Simulation summary

compound	space group	system	method	remark	result
orthorhombic CsRbPdH4	Pmmm	-	N12	-	conduction-band effective mass 0.35 m_e
tetragonal Rb2ZrBr5I	I4mm	-	r²SCAN	-	heat of formation -1.92 eV atom⁻¹
cubic NbPtGa	F-43m	+2% uniaxial deformation along [001]	PBEsol	-	strain energy per atom 2.840 meV atom⁻¹; axial stress under uniaxial loading (tensile positive) 2.636 GPa
BaCaIn2AsP	C2/m	-	MACE-MPA-0 (machine-learned potential)	-	bulk modulus B0 32 GPa
cubic calcium bromide	Fm-3m	-	PBEsol	-	computed band gap Eg 3.69 eV
B19 VPt	-	-	HSE06	-	heat of formation -0.62 eV atom⁻¹
cubic Mg3PCl3	Pm-3m	-	LDA	doubtful	harmonic mean of the directional hole effective masses 0.651 m_e
hexagonal HfTaNb4N6	P-6m2	-	HSE06	-	computed band gap Eg 0.00 eV
triclinic Bi5SbWO12	P1	(010)-plane biaxial strain: +4.5%	r²SCAN	-	min. optical phonon freq. at Γ (imag. as negative) 52.95 1/cm; average ε∞ 5.371; direction-averaged n(0) 2.318
tetragonal LaNaOSe	P4/nmm	fixed LaAgOSe cell	PBEsol	-	total (electronic + ionic) dielectric constant 14.6
tetragonal SrAgSCl	P4/nmm	-	LDA	-	conduction-band effective mass 0.25 m_e
hexagonal CdAg3	P-6m2	-	PBEsol	-	mean density of states in a window of roughly ±0.2 eV centred on EF 0.286 states/eV per atom; direction-averaged ωp 8.390 eV; Drude ħω_p (ab-plane component) 8.142 eV; intraband plasma energy for polarisation parallel to the c axis 8.866 eV; orientationally averaged ρλ figure of merit 9.297 10⁻¹⁶ Ω m²; (ρλ)_ab 9.420 10⁻¹⁶ Ω m²
hexagonal V4ZnAlC2	P-6m2	-	PET-OMat-S (machine-learned potential)	-	heat of formation -0.47 eV atom⁻¹
tetragonal La3O4Br	P4/mmm	-	DD-r2SCANH	-	computed band gap Eg 4.89 eV
tetradymite (Bi2Te2S)	-	-	vdW-DF-cx	doubtful: it includes the strain energy of another functional's geometry	heat of formation -0.33 eV atom⁻¹
monoclinic HfSn2S5Se	Cm	-4.5% uniaxial deformation along [001]	MS1	-	computed minimum direct band gap 1.258 eV